DFT results

When acid hydrolysis of the Si–N bond of Si(NH2)2-NH in the Si(NH2)2NH(SiH2NH)2 ring (silicon nitride cluster model) with H3O⁺ in aqueous solution (1 M etchant, 3 more waters treated explicitly, associative channel) is calculated with ωB97M-V/SMD//B3LYP-D4 (remark: this method missed its lab check), the Gibbs free energy of the third intermediate (adduct) relative to the separated reactants at 25 °C is -54.8 kJ mol⁻¹, the Gibbs free energy change from the separated reactants to the fourth intermediate (an adduct) at 25 °C is 14.1 kJ mol⁻¹, the ΔG of the fifth intermediate (adduct) vs. separated reactants at 25 °C is -10.0 kJ mol⁻¹, the relative free energy of TS6 (Si-N scission, 25 °C, isolated reactants = 0) is -5.5 kJ mol⁻¹ and the free energy of the product complex with respect to the isolated reactants at 25 °C is -109.5 kJ mol⁻¹. When the aqueous cleavage of the Ge-N bond of Ge(OH)3-NHGeH3 (a cluster model of germanium oxynitride) by OH⁻ (1 M etchant, 3 more waters treated explicitly, associative channel) is calculated with PBE0-D3(BJ)/SMD//B3LYP-D4 (remark: this method missed its lab check), the Gibbs free energy of the third intermediate (adduct) relative to the separated reactants at 25 °C is 10.8 kJ mol⁻¹, the Gibbs free energy change at 25 °C on going from the separated reactants to transition state 4 (breaking of the Ge-N bond) is 16.0 kJ mol⁻¹ and the free energy of the product complex with respect to the isolated reactants at 25 °C is -17.8 kJ mol⁻¹. We ran ωB97M-V/C-PCM//B3LYP-D4 on the aqueous cleavage of the Ge-N bond of Ge(OH)3-NH2 (a cluster model of the oxidised surface of a nitride of Ge) by OH⁻ (3 further explicit waters, etchant at 1 mol/L, associative path) (remark: this method missed its lab check) and found that its Gibbs free energy of the third intermediate (adduct) relative to the separated reactants at 25 °C is -16.2 kJ mol⁻¹, its Gibbs free energy change at 25 °C on going from the separated reactants to transition state 4 (breaking of the Ge-N bond) is -14.4 kJ mol⁻¹ and its free energy of the product complex with respect to the isolated reactants at 25 °C is -24.8 kJ mol⁻¹. We ran PBE0-D3(BJ)/SMD//B3LYP-D4 on F⁻ attack on a Ge(OH)2F-OGe(OH)3 cluster representing GeO2 with Ge–O bond rupture in aqueous medium (1 M etchant, 3 more waters treated explicitly, associative channel) (remark: this method missed its lab check) and found that its Gibbs free energy of the third intermediate (adduct) relative to the separated reactants at 25 °C is 10.6 kJ mol⁻¹, its Gibbs free energy change at 25 °C on going from the separated reactants to transition state 4 (breaking of the Ge-O bond) is 10.3 kJ mol⁻¹ and its free energy of the product complex with respect to the isolated reactants at 25 °C is -22.3 kJ mol⁻¹. When the cleavage of the Si–Si bond in the Si cluster model SiH2(OH)-SiF3 by aqueous HF2⁻ (1 M etchant, 3 more waters treated explicitly, associative channel) is calculated with DLPNO-CCSD(T)/CBS//B3LYP-D4 plus ωB97M-V/SMD solvation (remark: this method missed its lab check), the free-energy change for forming the third intermediate (cleaved bond, new group at the reaction centre) from the separated reactants at 25 °C is 17.5 kJ mol⁻¹ and the free energy of the product complex with respect to the isolated reactants at 25 °C is -120.1 kJ mol⁻¹. We ran ωB97M-V/SMD//B3LYP-D4 on aqueous Si–N bond hydrolysis in the silicon nitride model cluster Si(NHSiH3)2F-NHSiH3 with assistance from H2PO4⁻ (1 M etchant, 3 more waters treated explicitly, associative channel) (remark: this method missed its lab check) and found that its Gibbs free energy of the third intermediate (adduct) relative to the separated reactants at 25 °C is 5.9 kJ mol⁻¹, its Gibbs free energy change from the separated reactants to the fourth intermediate (an adduct) at 25 °C is 10.2 kJ mol⁻¹, its Gibbs free energy change at 25 °C on going from the separated reactants to transition state 4 (breaking of the Si-N bond) is 15.6 kJ mol⁻¹ and its free energy of the product complex with respect to the isolated reactants at 25 °C is 5.8 kJ mol⁻¹. When H3PO4-assisted hydrolysis of the Si–N bond in the silicon nitride cluster model Si(NH2)2(OH)-N(SiH3)2 in aqueous solution (1 M etchant, 3 more waters treated explicitly, associative channel) is calculated with ωB97M-V/SMD//B3LYP-D4 (remark: this method missed its lab check), the Gibbs free energy of the third intermediate (adduct) relative to the separated reactants at 25 °C is -47.7 kJ mol⁻¹, the Gibbs free energy change from the separated reactants to the fourth intermediate (an adduct) at 25 °C is -55.2 kJ mol⁻¹, the Gibbs free energy of the fifth transition state (Si–O bond cleavage) relative to the separated reactants at 25 °C is -22.5 kJ mol⁻¹, the ΔG of the fifth intermediate (adduct) vs. separated reactants at 25 °C is -48.1 kJ mol⁻¹, the Gibbs energy of the sixth transition state relative to the separated reactants (Si-O forms, 25 °C) is -13.8 kJ/mol and the ΔG(isolated reactants → adduct IM6) at 25 °C is -25.6 kJ mol⁻¹. When the cleavage of the Ge–O bond by aqueous OH⁻ in the GeCl2(OH)-OGeH3 cluster model of GeO2 (1 M etchant, 3 more waters treated explicitly, associative channel) is calculated with ωB97M-V/SMD//B3LYP-D4 (remark: this method missed its lab check), the Gibbs free energy of the third intermediate (adduct) relative to the separated reactants at 25 °C is -34.6 kJ mol⁻¹, the Gibbs free energy change at 25 °C on going from the separated reactants to transition state 4 (breaking of the Ge-O bond) is -27.4 kJ mol⁻¹ and the free energy of the product complex with respect to the isolated reactants at 25 °C is -64.8 kJ mol⁻¹. We ran r2SCAN-D4/SMD//B3LYP-D4 on the aqueous cleavage of the Ti-O bond of Ti(OH)3-OTi(OH)3 (a cluster model of TiO2) by H2PO4⁻ (3 further explicit waters, etchant at 1 mol/L, a path on which the metal first binds the new group) (remark: this method missed its lab check; includes the metal's uptake of water; the metal may hold too few waters; forms with a further bridge, which can be much lower, were left out) and found that its free energy of intermediate 3 with respect to the isolated reactants at 25 °C (bond not yet cleaved, metal bearing a new group other than water) is -27.5 kJ mol⁻¹, its Gibbs free energy change at 25 °C on going from the separated reactants to transition state 4 (breaking of the Ti-O bond) is -0.9 kJ mol⁻¹, its Gibbs energy of the fourth intermediate relative to the separated reactants (with the bond whole and a new group other than water on the metal, 25 °C) is -7.2 kJ/mol, its Gibbs free energy of the fifth transition state (Ti–O bond cleavage) relative to the separated reactants at 25 °C is -2.4 kJ mol⁻¹ and its free energy of the product complex with respect to the isolated reactants at 25 °C is -11.5 kJ mol⁻¹. We ran ωB97M-V/SMD//B3LYP-D4 on the aqueous cleavage of the B-N bond of B(NH2)(OH)-NHB(NH2)2 (a cluster model of boron nitride) by acid hydrolysis with H3O⁺ (3 further explicit waters, etchant at 1 mol/L, associative path) (remark: this method missed its lab check) and found that its Gibbs free energy of the third intermediate (adduct) relative to the separated reactants at 25 °C is -48.5 kJ mol⁻¹, its Gibbs free energy change at 25 °C on going from the separated reactants to transition state 4 (breaking of the B-N bond) is -8.5 kJ mol⁻¹ and its free energy of the product complex with respect to the isolated reactants at 25 °C is -33.4 kJ mol⁻¹. When the silicon nitride wet-etch step in which aqueous H3O⁺ breaks the Si-N bond of the model cluster Si(NH2)2(OH)-N(SiH3)2 by acid hydrolysis (1 M etchant, 3 more waters treated explicitly, associative channel) is calculated with ωB97M-V/SMD//B3LYP-D4 (remark: this method missed its lab check), the Gibbs free energy of the third intermediate (adduct) relative to the separated reactants at 25 °C is -33.7 kJ mol⁻¹, the Gibbs free energy of the fourth transition state (3 H transfers) relative to the separated reactants at 25 °C is 10.5 kJ mol⁻¹, the Gibbs free energy change from the separated reactants to the fourth intermediate (an adduct) at 25 °C is -43.6 kJ mol⁻¹, the Gibbs free energy of the fifth transition state (Si–N bond cleavage) relative to the separated reactants at 25 °C is -34.6 kJ mol⁻¹ and the free energy of the product complex with respect to the isolated reactants at 25 °C is -95.7 kJ mol⁻¹. When aqueous Si–N bond hydrolysis in the silicon nitride model cluster SiF3-N(SiH3)2 with assistance from H2PO4⁻ (1 M etchant, 3 more waters treated explicitly, associative channel) is calculated with r2SCAN-D4/SMD//B3LYP-D4 (remark: this method missed its lab check), the Gibbs free energy of the third intermediate (adduct) relative to the separated reactants at 25 °C is -14.0 kJ mol⁻¹, the G_rel of the 4th TS (H transfer, 25 °C, zero at separated reactants) is 11.0 kJ mol⁻¹, the Gibbs free energy change from the separated reactants to the fourth intermediate (an adduct) at 25 °C is 5.1 kJ mol⁻¹ and the free energy of the product complex with respect to the isolated reactants at 25 °C is -34.5 kJ mol⁻¹. When the cleavage of the Ge–O bond by aqueous HF2⁻ in the Ge(OH)F2-OGe(OH)3 cluster model of GeO2 (1 M etchant, 3 more waters treated explicitly, associative channel) is calculated with r2SCAN-D4/SMD//B3LYP-D4 (remark: this method missed its lab check), the Gibbs free energy of the third intermediate (adduct) relative to the separated reactants at 25 °C is -63.2 kJ mol⁻¹, the Gibbs free energy change at 25 °C on going from the separated reactants to transition state 4 (breaking of the Ge-O bond) is -39.5 kJ mol⁻¹ and the free energy of the product complex with respect to the isolated reactants at 25 °C is -70.2 kJ mol⁻¹. When the aqueous cleavage of the Si-N bond of Si(OSiH3)(NH2)2-NHSiH3 (a cluster model of silicon oxynitride) by H3PO4 (3 further explicit waters, etchant at 1 mol/L, associative path) is calculated with PBE0-D3(BJ)/SMD//B3LYP-D4 (remark: this method missed its lab check), the Gibbs free energy of the third intermediate (adduct) relative to the separated reactants at 25 °C is -44.0 kJ mol⁻¹, the G_rel of the 4th TS (H transfer, 25 °C, zero at separated reactants) is -20.6 kJ mol⁻¹, the Gibbs free energy change from the separated reactants to the fourth intermediate (an adduct) at 25 °C is -58.9 kJ mol⁻¹, the Gibbs free energy of the fifth transition state (Si–N bond cleavage) relative to the separated reactants at 25 °C is -25.9 kJ mol⁻¹ and the free energy of the product complex with respect to the isolated reactants at 25 °C is -42.7 kJ mol⁻¹. When the aqueous cleavage of the Si-Si bond of Si(NH2)3-SiH3 (a cluster model of silicon-rich nitride) by HF (1 M etchant, 3 more waters treated explicitly, associative channel) is calculated with LC-ωPBE-D3(BJ)/SMD//B3LYP-D4 (remark: this method missed its lab check), the Gibbs free energy of the third intermediate (adduct) relative to the separated reactants at 25 °C is -62.4 kJ mol⁻¹, the Gibbs energy of the Si–F bond-forming transition state TS4 referenced to infinitely separated reactants at 25 °C is -14.8 kJ mol⁻¹, the Gibbs free energy change from the separated reactants to the fourth intermediate (an adduct) at 25 °C is -52.6 kJ mol⁻¹, the Gibbs energy of the fifth transition state relative to the separated reactants (Si-Si breaks, 25 °C) is -1.0 kJ/mol, the Gibbs energy of the fifth intermediate relative to the separated reactants (with the bond broken and a new group on the center, 25 °C) is -47.6 kJ/mol and the Gibbs energy of the sixth transition state relative to the separated reactants (H transfer, 25 °C) is -42.9 kJ/mol. We ran r2SCAN-D4/SMD//B3LYP-D4 on the aqueous cleavage of the Si-O bond of Si-OH at a corner of the cage Si4O6, whose other corners bear H (a cluster model of SiO2) by F⁻ (1 M etchant, 3 more waters treated explicitly, associative channel) (remark: this method missed its lab check) and found that its Gibbs free energy of the third intermediate (adduct) relative to the separated reactants at 25 °C is 7.1 kJ mol⁻¹ and its Gibbs free energy change at 25 °C on going from the separated reactants to transition state 4 (breaking of the Si-O bond) is 15.6 kJ mol⁻¹. We ran r2SCAN-D4/SMD//B3LYP-D4 on the rupture of the Si–N linkage upon H2F3⁻ attack on Si(NH2)2(OH)–NHSiH3 (a molecular model of silicon nitride) in aqueous media (1 M etchant, 3 more waters treated explicitly, associative channel) (remark: this method missed its lab check) and found that its Gibbs free energy of the third intermediate (adduct) relative to the separated reactants at 25 °C is -83.8 kJ mol⁻¹, its Gibbs free energy change from the separated reactants to the fourth intermediate (an adduct) at 25 °C is -47.9 kJ mol⁻¹, its free energy of the fifth transition state (hydrogen transfer) with respect to the isolated reactants at 25 °C is -48.5 kJ mol⁻¹, its ΔG of the fifth intermediate (adduct) vs. separated reactants at 25 °C is -48.2 kJ mol⁻¹, its relative free energy of TS6 (Si-N scission, 25 °C, isolated reactants = 0) is -41.3 kJ mol⁻¹ and its free energy of the product complex with respect to the isolated reactants at 25 °C is -81.7 kJ mol⁻¹. We ran PBE0-D3(BJ)/SMD//B3LYP-D4 on the aqueous reaction of HF2⁻ and NH4⁺ with Si(NH2)3-N(SiH3)2 (a model cluster for Si3N4) that breaks the Si–N bond (3 additional explicit water molecules, 1 M preassociated etchant, associative pathway) (remark: this method missed its lab check) and found that its Gibbs free energy of the third intermediate (adduct) relative to the separated reactants at 25 °C is -49.0 kJ mol⁻¹, its G(TS4) − G(separated reactants) for Si–N cleavage with H transfer at 25 °C is 29.0 kJ mol⁻¹ and its free energy of the product complex with respect to the isolated reactants at 25 °C is -67.1 kJ mol⁻¹. When the H3PO4-assisted aqueous reaction Si(NHSiH3)(OSiH3)(OH)-OSiH3 + H2O (Si–O cleavage, Si oxynitride cluster model) (1 M etchant, 3 more waters treated explicitly, associative channel) is calculated with LC-ωPBE-D3(BJ)/SMD//B3LYP-D4 (remark: this method missed its lab check), the Gibbs free energy of the third intermediate (adduct) relative to the separated reactants at 25 °C is 74.4 kJ mol⁻¹, the Gibbs free energy change at 25 °C on going from the separated reactants to transition state 4 (breaking of the Si-O bond) is 77.2 kJ mol⁻¹ and the free energy of the product complex with respect to the isolated reactants at 25 °C is 36.8 kJ mol⁻¹. When the aqueous cleavage of the Si-N bond of Si(NH2)F2-NH2 (a cluster model of silicon nitride) by HF2⁻ (3 further explicit waters, etchant at 1 mol/L, associative path) is calculated with LC-ωPBE-D3(BJ)/SMD//B3LYP-D4 (remark: this method missed its lab check), the Gibbs free energy of the third intermediate (adduct) relative to the separated reactants at 25 °C is -48.2 kJ mol⁻¹, the Gibbs free energy change at 25 °C on going from the separated reactants to transition state 4 (breaking of the Si-N bond) is -14.8 kJ mol⁻¹ and the free energy of the product complex with respect to the isolated reactants at 25 °C is -95.8 kJ mol⁻¹. We ran r2SCAN-D4/SMD//B3LYP-D4 on Ge–O bond breaking by NH3(aq) in the oxide of SiGe modeled as a Ge(OH)3-OSiH3 cluster (1 M etchant, 3 more waters treated explicitly, associative channel) (remark: this method missed its lab check) and found that its Gibbs free energy of the third intermediate (adduct) relative to the separated reactants at 25 °C is 41.7 kJ mol⁻¹ and its free energy of the product complex with respect to the isolated reactants at 25 °C is 11.2 kJ mol⁻¹. When HF-mediated Si–N bond cleavage in the SiF3-NHSi(OH)3 cluster model of SiN_x in water (1 M etchant, 3 more waters treated explicitly, associative channel) is calculated with ωB97M-V/C-PCM//B3LYP-D4 (remark: this method missed its lab check), the Gibbs free energy of the third intermediate (adduct) relative to the separated reactants at 25 °C is -45.0 kJ mol⁻¹, the Gibbs free energy change at 25 °C on going from the separated reactants to transition state 4 (breaking of the Si-N bond) is -12.1 kJ mol⁻¹ and the free energy of the product complex with respect to the isolated reactants at 25 °C is -67.0 kJ mol⁻¹. When the aqueous Ge(OH)F2-OGe(OH)3 + H3PO4 reaction (Ge–O cleavage, GeO2 cluster model) (1 M etchant, 3 more waters treated explicitly, associative channel) is calculated with ωB97M-V/SMD//B3LYP-D4 (remark: this method missed its lab check), the Gibbs free energy of the third intermediate (adduct) relative to the separated reactants at 25 °C is -7.3 kJ mol⁻¹, the Gibbs free energy change from the separated reactants to the fourth intermediate (an adduct) at 25 °C is 4.7 kJ mol⁻¹, the Gibbs free energy of the fifth transition state (Ge–O bond cleavage) relative to the separated reactants at 25 °C is 9.1 kJ mol⁻¹ and the free energy of the product complex with respect to the isolated reactants at 25 °C is 0.0 kJ mol⁻¹. When the aqueous Si(OSiH3)F2-OSiH3 + NH3 reaction (Si–O cleavage, SiO2 cluster model) (1 M etchant, 3 more waters treated explicitly, associative channel) is calculated with PBE0-D3(BJ)/SMD//B3LYP-D4 (remark: this method missed its lab check), the Gibbs free energy of the third intermediate (adduct) relative to the separated reactants at 25 °C is 47.5 kJ mol⁻¹, the Gibbs free energy change at 25 °C on going from the separated reactants to transition state 4 (breaking of the Si-O bond) is 51.8 kJ mol⁻¹ and the free energy of the product complex with respect to the isolated reactants at 25 °C is 23.0 kJ mol⁻¹. When the rupture of the Si–N linkage upon HF2⁻ attack on Si(NH2)2F–NHSiH3 (a molecular model of silicon nitride) in aqueous media (1 M etchant, 3 more waters treated explicitly, associative channel) is calculated with r2SCAN-D4/SMD//B3LYP-D4 (remark: this method missed its lab check), the Gibbs free energy of the third intermediate (adduct) relative to the separated reactants at 25 °C is -9.6 kJ mol⁻¹, the G_rel of the 4th TS (H transfer, 25 °C, zero at separated reactants) is 1.1 kJ mol⁻¹, the Gibbs free energy change from the separated reactants to the fourth intermediate (an adduct) at 25 °C is 6.6 kJ mol⁻¹, the Gibbs free energy of the fifth transition state (Si–N bond cleavage) relative to the separated reactants at 25 °C is 10.4 kJ mol⁻¹ and the free energy of the product complex with respect to the isolated reactants at 25 °C is -55.7 kJ mol⁻¹. We ran r2SCAN-D4/SMD//B3LYP-D4 on H3PO4-assisted hydrolysis of the Si–N bond in the silicon nitride cluster model Si(NH2)(OH)2-NH2 in aqueous solution (1 M etchant, 3 more waters treated explicitly, associative channel) (remark: this method missed its lab check) and found that its Gibbs free energy of the third intermediate (adduct) relative to the separated reactants at 25 °C is -73.5 kJ mol⁻¹, its Gibbs free energy change at 25 °C on going from the separated reactants to transition state 4 (breaking of the Si-N bond) is -43.4 kJ mol⁻¹ and its free energy of the product complex with respect to the isolated reactants at 25 °C is -84.8 kJ mol⁻¹. When the aqueous cleavage of the Si-O bond of SiF3-OSi(OH)3 (a cluster model of SiO2) by water (helped by ethylenediamine) (3 further explicit waters, etchant at 1 mol/L, associative path) is calculated with ωB97M-V/SMD//B3LYP-D4 (remark: this method missed its lab check), the Gibbs free energy of the third intermediate (adduct) relative to the separated reactants at 25 °C is -58.8 kJ mol⁻¹, the G(TS4) − G(separated reactants) for Si–O cleavage with H transfer at 25 °C is -26.6 kJ mol⁻¹ and the free energy of the product complex with respect to the isolated reactants at 25 °C is -52.0 kJ mol⁻¹. When the rupture of the Si–N linkage upon OH⁻ attack on SiF3–NHSi(OH)3 (a molecular model of silicon nitride) in aqueous media (1 M etchant, 3 more waters treated explicitly, associative channel) is calculated with LC-ωPBE-D3(BJ)/SMD//B3LYP-D4 (remark: this method missed its lab check), the Gibbs free energy of the third intermediate (adduct) relative to the separated reactants at 25 °C is -82.1 kJ mol⁻¹, the Gibbs free energy change at 25 °C on going from the separated reactants to transition state 4 (breaking of the Si-N bond) is -63.0 kJ mol⁻¹ and the free energy of the product complex with respect to the isolated reactants at 25 °C is -103.7 kJ mol⁻¹. We ran PBE0-D3(BJ)/SMD//B3LYP-D4 on SiF3–OSi(OH)3 + H2O (aqueous Si–O cleavage assisted by NH3, SiO2 cluster model) (1 M etchant, 3 more waters treated explicitly, associative channel) (remark: this method missed its lab check) and found that its Gibbs free energy of the third intermediate (adduct) relative to the separated reactants at 25 °C is -17.4 kJ mol⁻¹, its Gibbs free energy of the fourth transition state (3 H transfers) relative to the separated reactants at 25 °C is 14.4 kJ mol⁻¹, its Gibbs free energy change from the separated reactants to the fourth intermediate (an adduct) at 25 °C is 8.1 kJ mol⁻¹, its Gibbs free energy of the fifth transition state (Si–O bond cleavage) relative to the separated reactants at 25 °C is 13.4 kJ mol⁻¹ and its free energy of the product complex with respect to the isolated reactants at 25 °C is -43.5 kJ mol⁻¹. When the aqueous cleavage of the Si-N bond of Si(NH2)(OH)2-NHSiH3 (a cluster model of silicon nitride) by F⁻ (3 further explicit waters, etchant at 1 mol/L, associative path) is calculated with PBE0-D3(BJ)/SMD//B3LYP-D4 (remark: this method missed its lab check), the Gibbs free energy of the third intermediate (adduct) relative to the separated reactants at 25 °C is 49.8 kJ mol⁻¹ and the free energy of the product complex with respect to the isolated reactants at 25 °C is 1.2 kJ mol⁻¹. We ran LC-ωPBE-D3(BJ)/SMD//B3LYP-D4 on the aqueous oxidation of the Ge-Si bond of Ge(OH)3-SiH3 (a cluster model of SiGe) by HO2⁻ (3 further explicit waters, etchant at 1 mol/L, multistep oxidation) (remark: this method missed its lab check) and found that its Gibbs energy of the third intermediate relative to the separated reactants (with the bond broken and nothing in its place, 25 °C) is -5.8 kJ/mol, its G(TS4) − G(separated reactants) for Si–O cleavage with H transfer at 25 °C is -6.3 kJ mol⁻¹, its Gibbs energy of the fourth intermediate relative to the separated reactants (with the bond broken and nothing in its place, 25 °C) is -44.3 kJ/mol, its Gibbs energy of the fifth transition state relative to the separated reactants (Ge-O forms, O-O breaks and 2 H transfers, 25 °C) is 49.4 kJ/mol and its free energy of the product complex with respect to the isolated reactants at 25 °C is -441.7 kJ mol⁻¹. When the aqueous cleavage of the Si-O bond of SiF3-OB(OH)3⁻ (a cluster model of borosilicate glass) by H3PO4 (3 further explicit waters, etchant at 1 mol/L, associative path) is calculated with ωB97M-V/SMD//B3LYP-D4 (remark: this method missed its lab check), the Gibbs free energy of the third intermediate (adduct) relative to the separated reactants at 25 °C is -12.3 kJ mol⁻¹, the Gibbs free energy change from the separated reactants to the fourth intermediate (an adduct) at 25 °C is 10.3 kJ mol⁻¹, the Gibbs free energy of the fifth transition state (Si–O bond cleavage) relative to the separated reactants at 25 °C is 11.8 kJ mol⁻¹ and the free energy of the product complex with respect to the isolated reactants at 25 °C is -3.3 kJ mol⁻¹.